r2SCAN+rVV10 predicts that the band of the Si-H stretch of SiH bonded to three Si (one mode per cell) at the reacting site after the step SiH2CH3* → SiH* + CH4(g) (at two bonded surface atoms (Si-SiH2CH3 and Si-H)) on otherwise hydrogen-terminated Si(110) surface (in-plane cell area of 1.3 nm²) (remark: the product may have lower forms) has a mean length of the stretching bonds of 1.492 Å and a Cartesian force constant between the bond's two atoms (along the bond) of 16.0 eV/Å². rev-vdW-DF2 predicts that the band of the symmetric N-C stretch of CH3 bonded to N (mixed with the rock of CH3 bonded to N; 2 modes per cell) at the reacting site before the step O-Hf(C5H5)(NMe2)2* → O-HfH(C5H5)(NMe2)* + MeN=CH2 (earlier: HfCp(NMe2)3 binds at O-H and loses NMe2 as HNMe2) on α-cristobalite SiO2(101) with 4.9 single silanols per nm² (1.6 nm² cell) has a mean length of the stretching bonds of 1.463 Å. rev-vdW-DF2 predicts that the band of the Si-Si stretch of SiH2 bonded to Si (one mode per cell) at the reacting site after the step Si2H6(g) → Si2H5* + H* (at the two atoms of one dimer (bare Si and bare Si)) on clean Si0.75Ge0.25(001)-2×1 (in-plane cell area of 2.4 nm²) (remark: the product may have lower forms) has a mean length of the stretching bonds of 2.360 Å. r2SCAN+rVV10 predicts that the band of the antisymmetric N-H stretch of weakly hydrogen-bonded NH2 bonded to Al (6 modes per cell) at the reacting site before the step N-H* + HfCl4 → N-HfCl3* + HCl on AlN(10-10) surface with each top-layer Al capped by one NH₂ and each top-layer N by one H (in-plane cell area of 0.9 nm²) has a mean length of the stretching bonds of 1.013 Å and a Cartesian force constant between the bond's two atoms (along the bond) of 41.3 eV/Å². rev-vdW-DF2 gives the band of the O-H stretch of hydrogen-bonded OH bonded to two Al (the lower in wavenumber of 2 such; one mode per cell) at the reacting site after the step O-H* + O-MoF5* → (O)2MoF4* + HF (earlier: MoF6 binds at O-H and loses F as HF) on hydroxyl-covered (0001) face of alpha-Al₂O₃ with 15.3 bridged OH groups/nm² (in-plane cell area of 1.4 nm²) (remark: the product may have lower forms) a mean length of the stretching bonds of 0.985 Å. DFT-PBEsol gives the band of the C-H stretch of CH3 bonded to N (mixed with the symmetric C-H stretch of CH2 bonded to C and N; the 4th highest in wavenumber of 4 such; 2 modes per cell) at the reacting site after the step N-H* + Hf(NEtMe)4 → N-Hf(NEtMe)3* + HNEtMe on β-Si₃N₄(0001) with 6.0 NH₂/nm² and 6.0 NH/nm² (in-plane cell area of 1.5 nm²) (remark: the product may have lower forms) a mean length of the stretching bonds of 1.116 Å. r2SCAN+rVV10 gives the band of the antisymmetric Hf-O stretch of O bonded to three Hf (mixed with the skeletal bend at Hf bonded to Br and six O; one mode per cell) at the reacting site after the step O-H* + HfBr4 → O-HfBr3* + HBr on hydroxylated monoclinic HfO₂(-111) slab carrying 2.3 bridging and 2.3 terminal OH groups per square nanometer (in-plane cell area of 1.3 nm²) (remark: the product may have lower forms) a mean length of the stretching bonds of 2.013 Å, a Cartesian force constant between the bond's two atoms (along the bond) of 10.5 eV/Å² and a share of the named motion in the band of 43 %. rev-vdW-DF2 gives the band of the Ru-C stretch of CH bonded to two C and Ru (mixed with the skeletal bend at CH bonded to two C and Ru; the higher in wavenumber of 2 such; one mode per cell) at the reacting site after the step aniline → NHPh* + H* (aniline dissociates at a bond to H) on bare Ru(0001) (1.0 nm² cell) (remark: the product may have lower forms) a mean length of the stretching bonds of 2.159 Å.